PBE predicts that ordered Ba0.5Sr0.5TiO3 in Cm has a shortest distance from Ti to another atom of 1.852 Å.